At the HSEsol level, Ag2O3 (Fdd2) shows an enthalpy of formation of 0.20 eV per atom. Experiment gives it a formation enthalpy of 33.9 kJ/mol (298 K). According to r2SCAN+rVV10, Cd4MnTe5 (I-4) has an enthalpy of formation of -0.52 eV per atom. According to DFT-r2SCAN, Er2Ni5B4 (C2/m) has an enthalpy of formation of -0.55 eV per atom. At the r2SCAN+rVV10 level, Al2BiAs (P-4m2) shows an enthalpy of formation of -0.23 eV per atom. At the DFT-r2SCAN level, Hf24Mo8C32N (Cm) (no spin) shows an enthalpy of formation of -0.77 eV per atom. At the r2SCANh level, In17Al18SnP36 (Pm) shows an enthalpy of formation of -0.55 eV per atom. According to DFT-HSE06, BaGd2NiO5 (Immm) has an enthalpy of formation of -2.90 eV per atom. According to DFT-r2SCAN, KPt3Si (P6/mmm) has an enthalpy of formation of -0.54 eV per atom. At the DFT-r2SCAN level, Pd6PbTe2 (I4mm) shows an enthalpy of formation of -0.34 eV per atom. According to DFT-r2SCAN, ZrAgIn2 (P4/mmm) has an enthalpy of formation of -0.32 eV per atom. According to r2SCAN+rVV10, IrAl31Sb8As24 (Cm) (no spin) has an enthalpy of formation of -0.44 eV per atom. At the DFT-r2SCAN level, RbScO2 (P63/mmc) shows an enthalpy of formation of -2.94 eV per atom. At the r2SCAN+rVV10 level, CuHg2InSe4 (I-42m) shows an enthalpy of formation of -0.39 eV per atom. According to DFT-r2SCAN, YBi2O4Cl (P4/mmm) has an enthalpy of formation of -2.23 eV per atom. At the DFT-r2SCAN level, Fe8Ga (R-3) shows an enthalpy of formation of -0.06 eV per atom. At the DFT-HSE06 level, ZnGaPS (R3m) shows an enthalpy of formation of -0.72 eV per atom. At the r2SCAN+rVV10 level, Cu2ZnGeTe3Se (Cm) shows an enthalpy of formation of -0.25 eV per atom. According to DFT-r2SCAN, TbFe6Sn6 (Cmcm) has an enthalpy of formation of -0.08 eV per atom. At the r2SCAN+rVV10 level, CaCdSi2P4 (I-4) shows an enthalpy of formation of -0.47 eV per atom. According to DFT-r2SCAN, BaPt2Zn9 (I41/amd) has an enthalpy of formation of -0.42 eV per atom. According to r2SCAN+U+rVV10, copper metagermanate (P-1) has an enthalpy of formation of -1.45 eV per atom. At the DFT-r2SCAN level, alpha′-digallium trisulfide (Cc) shows an enthalpy of formation of -0.81 eV per atom. In experiments on it, the formation enthalpy is -122.8 kcal/mol (298 K). At the DFT-r2SCAN level, DyZnAsO (P4/nmm) shows an enthalpy of formation of -2.06 eV per atom. At the DFT-r2SCAN level, Pd25Ge9 (P-3) shows an enthalpy of formation of -0.44 eV per atom. At the DFT-r2SCAN level, Ta4Co4Si7 (I4/mmm) shows an enthalpy of formation of -0.58 eV per atom. At the DFT-r2SCAN level, Cu17Sn2 (R-3m) shows an enthalpy of formation of 0.11 eV per atom. At the DFT-r2SCAN level, Sc2Mg2Cu (I4/mmm) shows an enthalpy of formation of -0.13 eV per atom. According to DFT-r2SCAN, TlMo6O17 (P-3m1) has an enthalpy of formation of -2.06 eV per atom. At the r2SCAN+U level, SnVO4 (I41md) shows an enthalpy of formation of -2.18 eV per atom. At the DFT-r2SCAN level, Sr8Pd23HfO32 (I-4m2) shows an enthalpy of formation of -1.40 eV per atom. At the r2SCANh level, Ag16Cd8RhSi7O32 (P1) shows an enthalpy of formation of -1.36 eV per atom. At the DFT-r2SCAN level, Y2CuAl8 (P4/mmm) shows an enthalpy of formation of -0.35 eV per atom.